Calculated properties

Compound	Symmetry	Method	D(EF) [per eV per atom]
CaGaIn	P63mc, hexagonal	DFT-r2SCAN	0.10
Ni5Sc6	Immm, orthorhombic	DFT-r2SCAN	0.67
Ca7Sr6	R-3m, rhombohedral	DFT-r2SCAN	0.59
Ca2MgAl	Fm-3m	DFT-r2SCAN	0.48